Compound	Space group	System	Functional	Remark	Result
Co13Pd intermetallic	Cm, #8	neutral Co vacancy (site 3 of 13), 42 atoms per supercell	HSEsol	doubtful: the run may have ended in a false, metastable or unconverged electronic or spin state	average DOS within approximately ±0.4 eV of the Fermi level 0.313 states/eV per atom; spin polarisation near the Fermi level -41.31 %; total magnetic moment per cell 74.02 Bohr magnetons; largest atomic spin magnetic moment 2.147 Bohr magnetons
TlIn7Te4 (thallium indium telluride)	Cm, #8	-	DFT-r2SCAN	-	average DOS within approximately ±0.4 eV of the Fermi level 0.294 states/eV per atom
Mo3Al2C (molybdenum aluminum carbide)	P4_132, #213	Nb substituting for Mo, 1/12 substitution	r2SCAN+SOC	doubtful: the cells may differ in a second way, such as a distortion that only some of them made, so their differences needn't come from the stated change	average DOS within approximately ±0.4 eV of the Fermi level 0.578 states/eV per atom
TaPt2SSe5	P3m1	As substituting for S, 1 in 4	HSE06+D3(BJ)	-	average DOS within approximately ±0.4 eV of the Fermi level 0.207 states/eV per atom
CrB-type ZrSi	-	Cd substituting for Zr, x_Cd = 12.5%	DFT-PBEsol	-	average DOS within approximately ±0.4 eV of the Fermi level 0.398 states/eV per atom
Pt2PdGe (platinum palladium germanide)	Fmmm, #69	Ag substituting for Pt (13-fold site), 1/16 substitution	DFT-r2SCAN	-	average DOS within approximately ±0.4 eV of the Fermi level 0.301 states/eV per atom
MgYIn intermetallic	P-62m, #189	Zn substituting for Mg, x_Zn = 16.7%	DFT-PBEsol	-	average DOS within approximately ±0.4 eV of the Fermi level 0.321 states/eV per atom
Ag4Cu5 intermetallic	C2/m, #12	-	r2SCAN-L	-	average DOS within approximately ±0.4 eV of the Fermi level 0.286 states/eV per atom